Sc6BiSb2Se3 (C2/m); r²SCAN; elastic tensor component C11: 165 GPa; elastic tensor component C12: 30.9 GPa; elastic tensor component C13: 32.1 GPa; elastic tensor component C22: 129 GPa; elastic tensor component C23: 62.3 GPa; elastic tensor component C33: 133 GPa
calcium diazide (No. 70); r²SCAN; elastic tensor component C44: 19.7 GPa; elastic tensor component C55: 17.5 GPa; elastic tensor component C66: 45.0 GPa